Computed values

Q: What does GGA-PBEsol give for a (010)-oriented surface of WMo2 (Fmmm) (11.1 Å thick)?
A: The average nearest-neighbour interatomic distance is 2.656 Å, the slab thickness between the outermost nuclei is 8.732 Å and the shortest nearest-neighbor distance is 2.638 Å.

Task: estimate the r²SCAN result for a (100)-oriented surface of PtPdSi (I-4m2) (10.1 Å thick).
Answer: average nearest-neighbour interatomic distance 2.424 Å, slab thickness between the outermost nuclei 8.088 Å and shortest nearest-neighbor distance 2.394 Å

Task: estimate the GGA-PBEsol result for a (11-20)-oriented surface of WC-type NbN (P-6m2) (5.9 Å thick).
Answer: average nearest-neighbour interatomic distance 2.099 Å, slab thickness between the outermost nuclei 4.195 Å and shortest nearest-neighbor distance 2.039 Å

Task: estimate the PBE+D3(BJ) result for a 2D slab of MoSSe (P-3m1) (layer count 2).
Answer: average nearest-neighbour interatomic distance 2.446 Å, z_max − z_min of the atomic positions 9.539 Å and avg. interlayer spacing 6.352 Å

Task: estimate the GGA-PBEsol result for a (010)-oriented surface of Ta2WMo2 (Fmmm) (9.1 Å thick).
Answer: average nearest-neighbour interatomic distance 2.702 Å, slab thickness between the outermost nuclei 6.909 Å and shortest nearest-neighbor distance 2.674 Å

Q: What does r²SCAN give for a (100)-oriented surface of ThCu2Si2 (I4/mmm) (6.1 Å thick)?
A: The average nearest-neighbour interatomic distance is 2.502 Å, the slab thickness between the outermost nuclei is 4.296 Å and the shortest nearest-neighbor distance is 2.343 Å.

Task: estimate the r²SCAN result for a (001)-oriented surface of wolframite-type ScNbO4 (P2/c) (5.1 Å thick).
Answer: average nearest-neighbour interatomic distance 1.895 Å, slab thickness between the outermost nuclei 4.191 Å and shortest nearest-neighbor distance 1.808 Å

Q: What does GGA-PBE give for a (010)-oriented surface of MnP-type PdSi (Pnma) (5.2 Å thick)?
A: The average nearest-neighbour interatomic distance is 2.410 Å, the slab thickness between the outermost nuclei is 3.151 Å and the shortest nearest-neighbor distance is 2.404 Å.

Q: What does GGA-PBEsol give for a (100)-oriented surface of Cd5S4Se (Imm2) (8.3 Å thick)?
A: The average nearest-neighbour interatomic distance is 2.486 Å, the slab thickness between the outermost nuclei is 6.961 Å and the shortest nearest-neighbor distance is 2.458 Å.

Task: estimate the GGA-PBE result for a (001)-oriented surface of TiSi2O6 (C2/c) (10.1 Å thick).
Answer: average nearest-neighbour interatomic distance 1.655 Å, slab thickness between the outermost nuclei 10.28 Å and shortest nearest-neighbor distance 1.561 Å

Q: What does DFT-LDA give for the (11-20) surface of PtPdNi2Si2 (P3m1) (3.9 Å film)?
A: The average nearest-neighbour interatomic distance is 2.281 Å, the slab thickness between the outermost nuclei is 2.632 Å and the shortest nearest-neighbor distance is 2.215 Å.

Task: estimate the GGA-PBEsol result for the (010) surface of GeSi2N4 (P21/m) (6.0 Å film).
Answer: average nearest-neighbour interatomic distance 1.692 Å, slab thickness between the outermost nuclei 4.950 Å and shortest nearest-neighbor distance 1.614 Å